Simulation summary

TaWCr2 (P4/mmm), neutral vacancy on the Ta sublattice, periodic cell with 32 atoms by PBEsol → electronic DOS in a window of about ±0.4 eV centered on the Fermi energy 0.847 states/eV per atom
Ti5V3C4 (Cm), neutral Ti vacancy (site 4 of 5), 36-atom cell, from the pure elements by MS-B86bl (remark: doubtful: it includes the strain energy of another functional's geometry) → defect formation energy 4.67 eV
Sc2IrCo (Fm-3m), neutral vacancy on the Sc sublattice, 32-site supercell, all Δμ = 0 relative to the elemental phases by r²SCAN+rVV10 → defect formation energy 4.95 eV
BaB2SnO6 (R-3), Pb substitutional on Sn, on 1 of 4 sublattice sites by HSE06 (remark: doubtful: it includes the strain energy of another functional's geometry) → substitution energy 2.96 eV